First-principles data

- gaseous MoF2Cl3, name: trichlorodifluoromolybdenum: ωB97X-D3(BJ) Hirshfeld charge on the Mo atom 0.84 e, Hirshfeld charge on each F atom -0.17 e, least positive Hirshfeld charge on one Cl atom -0.20 e, most positive Hirshfeld charge on one Cl atom -0.10 e, Hirshfeld spin population on the Mo atom 0.75, Hirshfeld spin population on each F atom 0.00
- gaseous Mo(EtCp)(CO)2(NO), name: dicarbonyl(ethylcyclopentadienyl)(nitrosyl)molybdenum: ωB97X-D3(BJ) Hirshfeld charge on the Mo atom 0.35 e, Hirshfeld charge on the ethylcyclopentadienyl ligand 0.00 e, Hirshfeld charge on each carbonyl ligand -0.08 e, Hirshfeld charge on the nitrosyl ligand -0.20 e
- gaseous MoCp2(NH2)2⁺, doublet, rearranged, cation of: diamidobis(cyclopentadienyl)molybdenum: ωB97X-D3(BJ) Hirshfeld charge on the Mo atom 0.58 e, Hirshfeld spin population on the Mo atom 0.64
- gaseous Mo(PhEt)(CO)⁺, doublet, cation of: carbonyl(ethylbenzene)molybdenum: ωB97X-D3(BJ) Hirshfeld charge on the Mo atom 0.54 e, Hirshfeld charge on the ethylbenzene ligand 0.46 e, Hirshfeld charge on the carbonyl ligand 0.00 e, Hirshfeld spin population on the Mo atom 0.83, Hirshfeld spin population on the ethylbenzene ligand 0.16, Hirshfeld spin population on the carbonyl ligand 0.01
- gaseous MoOCl(OMe), name: chloro(methoxo)oxomolybdenum: ωB97X-D3(BJ) Hirshfeld charge on the Mo atom 0.76 e, Hirshfeld charge on the lone O on the central Mo -0.34 e, Hirshfeld charge on the Cl atom -0.26 e, Hirshfeld charge on the methoxo ligand -0.16 e, Hirshfeld spin population on the Mo atom 1.82, Hirshfeld spin population on the lone O on the central Mo -0.03
- gaseous MoCpCl⁻, doublet, anion of: chloro(cyclopentadienyl)molybdenum: ωB97X-D3(BJ) Hirshfeld charge on the Mo atom 0.07 e, Hirshfeld charge on the cyclopentadienyl ligand -0.64 e, Hirshfeld charge on the Cl atom -0.42 e, Hirshfeld spin population on the Mo atom 0.86, Hirshfeld spin population on the cyclopentadienyl ligand 0.14, Hirshfeld spin population on the Cl atom 0.00
- gaseous Mo(EtCp)2H2, name: bis(ethylcyclopentadienyl)dihydridomolybdenum: ωB97X-D3(BJ) Hirshfeld charge on the Mo atom 0.35 e, Hirshfeld charge on each ethylcyclopentadienyl ligand -0.07 e, Hirshfeld charge on each lone H on the central Mo -0.10 e
- gaseous MoO(OH)⁻, triplet, anion of: hydroxooxomolybdenum: ωB97X-D3(BJ) Hirshfeld charge on the Mo atom -0.15 e, Hirshfeld charge on the lone O on the central Mo -0.51 e, Hirshfeld charge on the hydroxo ligand -0.34 e, Hirshfeld spin population on the Mo atom 2.02, Hirshfeld spin population on the lone O on the central Mo -0.04, Hirshfeld spin population on the hydroxo ligand 0.02
- gaseous Mo(CNMe)⁻, quartet, anion of: (methyl isocyanide)molybdenum: ωB97X-D3(BJ) Hirshfeld charge on the Mo atom -0.48 e, Hirshfeld charge on the methyl isocyanide ligand -0.52 e, Hirshfeld spin population on the Mo atom 3.14, Hirshfeld spin population on the methyl isocyanide ligand -0.14
- gaseous MoO2(OH)2⁻, doublet, anion of: dihydroxodioxomolybdenum: ωB97X-D3(BJ) Hirshfeld charge on the Mo atom 0.71 e, Hirshfeld charge on each lone O on the central Mo -0.52 e, least positive Hirshfeld charge on one hydroxo ligand -0.34 e, most positive Hirshfeld charge on one hydroxo ligand -0.33 e, Hirshfeld spin population on the Mo atom 0.83, Hirshfeld spin population on each lone O on the central Mo 0.03
- gaseous MoCl(NCMe)2, name: bis(acetonitrile)chloromolybdenum: ωB97X-D3(BJ) Hirshfeld charge on the Mo atom 0.19 e, Hirshfeld charge on the Cl atom -0.40 e, least positive Hirshfeld charge on one acetonitrile ligand 0.04 e, most positive Hirshfeld charge on one acetonitrile ligand 0.16 e, Hirshfeld spin population on the Mo atom 4.50, Hirshfeld spin population on the Cl atom 0.14
- gaseous MoOCl(NEt2)⁻, doublet, anion of: chloro(diethylamido)oxomolybdenum: ωB97X-D3(BJ) Hirshfeld charge on the Mo atom 0.27 e, Hirshfeld charge on the O atom -0.46 e, Hirshfeld charge on the Cl atom -0.42 e, Hirshfeld charge on the diethylamido ligand -0.39 e, Hirshfeld spin population on the Mo atom 0.89, Hirshfeld spin population on the O atom -0.02
- gaseous Mo(C2Me2)(CO)4⁺, doublet, cation of: (2-butyne)tetracarbonylmolybdenum: ωB97X-D3(BJ) Hirshfeld charge on the Mo atom 0.43 e, Hirshfeld charge on the 2-butyne ligand 0.15 e, least positive Hirshfeld charge on one carbonyl ligand 0.09 e, most positive Hirshfeld charge on one carbonyl ligand 0.12 e, Hirshfeld spin population on the Mo atom 0.59, Hirshfeld spin population on the 2-butyne ligand 0.04
- gaseous Mo(CO)2(CNMe)⁻, doublet, anion of: dicarbonyl(methyl isocyanide)molybdenum: ωB97X-D3(BJ) Hirshfeld charge on the Mo atom -0.11 e, Hirshfeld charge on each carbonyl ligand -0.30 e, Hirshfeld charge on the methyl isocyanide ligand -0.29 e, Hirshfeld spin population on the Mo atom 0.93, Hirshfeld spin population on each carbonyl ligand 0.02, Hirshfeld spin population on the methyl isocyanide ligand 0.02
- gaseous MoPhF5, name: pentafluoro(phenyl)molybdenum: ωB97X-D3(BJ) Hirshfeld charge on the Mo atom 1.05 e, Hirshfeld charge on the phenyl ligand 0.00 e, least positive Hirshfeld charge on one F atom -0.22 e, most positive Hirshfeld charge on one F atom -0.21 e
- gaseous Mo(CO)2(CNMe)⁺, doublet, cation of: dicarbonyl(methyl isocyanide)molybdenum: ωB97X-D3(BJ) (remark: a ground state's spin is unsure) Hirshfeld charge on the Mo atom 0.72 e, Hirshfeld charge on each carbonyl ligand 0.00 e, Hirshfeld charge on the methyl isocyanide ligand 0.29 e, Hirshfeld spin population on the Mo atom 0.79, Hirshfeld spin population on each carbonyl ligand 0.06, Hirshfeld spin population on the methyl isocyanide ligand 0.10